Calculated properties

LC-ωPBE-D3(BJ)/SMD//B3LYP-D4 predicts that the aqueous cleavage of the Si-O bond of SiF3-OSi(OH)2F (a cluster model of SiO2) by HF with H3O⁺ (3 further explicit waters, etchant at 1 mol/L, its parts already together, associative path) (remark: this method missed its lab check) has a G(TS4) − G(separated reactants) for Si-O cleavage at 25 °C of 38.3 kJ mol⁻¹ and a relative free energy of the product complex (PC) at 25 °C, with the sum of the isolated reactants set to zero of 31.6 kJ mol⁻¹.
ωB97M-V/SMD//B3LYP-D4 gives the aqueous cleavage of the Si-P bond of SiH2(OH)-PH2 (a cluster model of phosphorus-doped silicon) by HF with H3O⁺ (with 3 extra water molecules treated explicitly, 1 mol L⁻¹ preassembled etchant, via an associative pathway) (remark: this method missed its lab check) a Gibbs energy of the fourth transition state relative to the separated reactants (Si-P breaks, Si-O breaks and H transfer, 25 °C) of -10.0 kJ/mol and a relative free energy of the product complex (PC) at 25 °C, with the sum of the isolated reactants set to zero of -73.5 kJ mol⁻¹.
ωB97M-V/C-PCM//B3LYP-D4 predicts that aqueous-phase Si–N bond scission by F⁻/NH4⁺ in the SiN_x model cluster Si(NHSiH3)2(NH2)-NHSiH3 (with 3 extra water molecules treated explicitly, 1 mol L⁻¹ preassembled etchant, via an associative pathway) (remark: this method missed its lab check) has a G(TS4) − G(separated reactants) for Si-N cleavage at 25 °C of 30.3 kJ mol⁻¹ and a relative free energy of the product complex (PC) at 25 °C, with the sum of the isolated reactants set to zero of -37.9 kJ mol⁻¹.
LC-ωPBE-D3(BJ)/SMD//B3LYP-D4 predicts that the aqueous cleavage of the Si-Si bond of SiH(NH2)2-SiH3 (a cluster model of silicon-rich nitride) by HF (plus 3 explicit H2O, etchant conc. 1 M, proceeding associatively) (remark: this method missed its lab check) has a Gibbs energy of the fourth transition state relative to the separated reactants (Si-Si breaks, 25 °C) of -4.3 kJ/mol, a Gibbs energy of I4 with respect to the separated reactants at 25 °C, broken-bond species with a new group on the centre of -31.6 kJ mol⁻¹, a Gibbs energy change from the isolated reactants to the fifth transition state (H transfer) at 25 °C of -31.0 kJ mol⁻¹ and a relative free energy of the product complex (PC) at 25 °C, with the sum of the isolated reactants set to zero of -170.7 kJ mol⁻¹.
PBE0-D3(BJ)/SMD//B3LYP-D4 predicts that the Si–N bond-breaking reaction of Si(NH2)2(OH)-N(SiH3)2 (a cluster representing silicon nitride) with HF and H3PO4 in water (with 3 extra water molecules treated explicitly, 1 mol L⁻¹ preassembled etchant, via an associative pathway) (remark: this method missed its lab check) has a G(TS4) − G(separated reactants) for Si-O cleavage at 25 °C of -49.2 kJ mol⁻¹, a ΔG of adduct intermediate IM4 with respect to the separate reactants at 25 °C of -73.9 kJ mol⁻¹, a Gibbs energy of the fifth transition state relative to the separated reactants (Si-O forms, 25 °C) of -44.9 kJ/mol, a Gibbs energy change from the separated reactants to the fifth intermediate (adduct) at 25 °C of -73.0 kJ mol⁻¹, a Gibbs energy of the sixth transition state relative to the separated reactants (2 H transfers, 25 °C) of -50.1 kJ/mol and a G(Int6, adduct) − G(separated reactants) at 25 °C of -69.9 kJ mol⁻¹.
LC-ωPBE-D3(BJ)/SMD//B3LYP-D4 predicts that scission of the Si-O bond of SiF-O by H3PO4 in aqueous solution, at a corner of the Si6O9 prism cluster (a model of SiO2), on the edge joining its two triangular faces, with H on all other corners (plus 3 explicit H2O, etchant conc. 1 M, proceeding associatively) (remark: this method missed its lab check; the vibrations don't confirm a saddle) has a G(TS4) − G(separated reactants) for Si-O cleavage at 25 °C of 65.0 kJ mol⁻¹.
PBE0-D3(BJ)/SMD//B3LYP-D4 predicts that the cleavage of the Si–O bond by aqueous HF2⁻ in the SiF3-OSi(OH)3 cluster model of SiO2 (plus 6 explicit H2O, etchant conc. 1 M, proceeding associatively) (remark: this method missed its lab check) has a G(TS4) − G(separated reactants) for Si-O cleavage at 25 °C of -17.7 kJ mol⁻¹ and a relative free energy of the product complex (PC) at 25 °C, with the sum of the isolated reactants set to zero of -39.2 kJ mol⁻¹.
r²SCAN-D4/SMD//B3LYP-D4 gives aqueous acid attack by H3O⁺ on cluster-modeled SiO2 (SiF3-OSiH3) with hydrolytic Si-O bond rupture (plus 6 explicit H2O, etchant conc. 1 M, proceeding associatively) (remark: this method missed its lab check; no saddle was found, so a constrained structure stands in for it; probably too high, as the hydronium must stay beside the bond) a G(TS4) − G(separated reactants) for Si-O cleavage at 25 °C of 36.8 kJ mol⁻¹.
ωB97M-V/SMD//B3LYP-D4 gives the aqueous oxidation of the Si-H bond of SiH(NH2)2-H (a cluster model of hydrogen-rich nitride or polysilazane) by HO2⁻ (3 further explicit waters, etchant at 1 mol/L, multistep oxidation) (remark: this method missed its lab check; probably too high, as this functional overestimates saddles with a long O-O bond) a Gibbs energy of the fourth transition state relative to the separated reactants (H-O forms, Si-H breaks, O-O breaks and H transfer, 25 °C) of 55.3 kJ/mol.
LC-ωPBE-D3(BJ)/SMD//B3LYP-D4 gives the Si–N bond-breaking reaction between HF2⁻ and a cluster mimicking silicon nitride (SiF3-N(SiH3)2) under aqueous conditions (plus 6 explicit H2O, etchant conc. 1 M, proceeding associatively) (remark: this method missed its lab check) a G(TS4) − G(separated reactants) for Si-N cleavage at 25 °C of -37.6 kJ mol⁻¹ and a relative free energy of the product complex (PC) at 25 °C, with the sum of the isolated reactants set to zero of -55.6 kJ mol⁻¹.
ωB97M-V/SMD//B3LYP-D4 predicts that the aqueous reaction Si(NH2)3-NHSi(OH)3 + HF + H3O⁺ (Si–N cleavage, silicon nitride cluster model) (with 3 extra water molecules treated explicitly, 1 mol L⁻¹ preassembled etchant, via an associative pathway) (remark: this method missed its lab check; in ωB97M-V/SMD it lies below a neighboring minimum, so is no barrier from that side) has a ΔG(isolated reactants → TS4 with 2 H transfers) at 25 °C of -106.1 kJ mol⁻¹ and a ΔG_rel(TS6) vs. separated reactants, H transfer, 25 °C of -136.0 kJ mol⁻¹.
r²SCAN-D4/SMD//B3LYP-D4 gives aqueous Hf-O scission with H2O2 as the etching species (no O-O cleavage, HfF3-OHf(OH)3 cluster for HfO2) (3 extra explicit H2O, [etchant] = 1 M, incoming ligand coordinates to the metal first) (remark: this method missed its lab check; includes the metal's uptake of water; the metal may hold too few waters; forms with a further bridge, which can be much lower, were left out) a G(TS4) − G(separated reactants) for Hf-O cleavage at 25 °C of -87.2 kJ mol⁻¹ and a relative free energy of the product complex (PC) at 25 °C, with the sum of the isolated reactants set to zero of -112.0 kJ mol⁻¹.
LC-ωPBE-D3(BJ)/SMD//B3LYP-D4 predicts that the breaking of the Si-N bond by F⁻(aq) in silicon nitride modeled as the cluster SiF3-N(SiH3)2 (cluster-continuum, 1 added explicit waters, etchant at 1 M, addition–elimination via an adduct) (remark: this method missed its lab check; with so few waters the separated reactants lie too high, so the etchant seems too reactive) has a G(TS4) − G(separated reactants) for Si-N cleavage at 25 °C of -57.4 kJ mol⁻¹ and a relative free energy of the product complex (PC) at 25 °C, with the sum of the isolated reactants set to zero of -84.2 kJ mol⁻¹.
PBE0-D3(BJ)/SMD//B3LYP-D4 gives the aqueous cleavage of the Si-N bond of SiF3-NHSi(OH)3 (a cluster model of silicon nitride) by water (helped by H3PO4) (3 further explicit waters, etchant at 1 mol/L, associative path) (remark: this method missed its lab check; in ωB97M-V/SMD it lies below a neighboring minimum, so is no barrier from that side) a free energy of the H-transfer transition state TS4 relative to the isolated reactants at 25 °C of -26.3 kJ mol⁻¹ and a G(TS5) − G(separated reactants) at 25 °C for the step with 2 H transfers of 18.5 kJ mol⁻¹.
LC-ωPBE-D3(BJ)/SMD//B3LYP-D4 gives F⁻-induced Si–Si bond scission in the silicon model cluster SiF3–Si(OH)3 in water (plus 3 explicit H2O, etchant conc. 1 M, proceeding associatively) (remark: this method missed its lab check) a ΔG_TS4 relative to infinitely separated reactants (Si-O made, H transferred), 25 °C of 83.1 kJ mol⁻¹, a Gibbs energy of I4 with respect to the separated reactants at 25 °C, broken-bond species with a new group on the centre of 45.6 kJ mol⁻¹, a G(TS5) − G(separated reactants) at 25 °C for the step with 2 H transfers of 48.5 kJ mol⁻¹ and a relative free energy of the product complex (PC) at 25 °C, with the sum of the isolated reactants set to zero of -143.4 kJ mol⁻¹.
ωB97M-V/SMD//B3LYP-D4 predicts that the aqueous cleavage of the Si-N bond of SiF3-NHSi(CH3)3 (a cluster model of SiCN) by water (3 further explicit waters, in pure water, associative path) (remark: this method missed its lab check; no saddle was found, so a constrained structure stands in for it) has a G(TS4) − G(separated reactants) for Si-N cleavage at 25 °C of 5.7 kJ mol⁻¹.
r²SCAN-D4/SMD//B3LYP-D4 predicts that Si-N bond breaking by H2O in the water-solvated Si(NH2)3-N(CH3)SiH3 cluster model of SiCN (neat H₂O, associative path, 3 added explicit H₂O) (remark: this method missed its lab check; in ωB97M-V/SMD it lies below a neighboring minimum, so is no barrier from that side) has a free energy of the H-transfer transition state TS4 relative to the isolated reactants at 25 °C of 9.0 kJ mol⁻¹.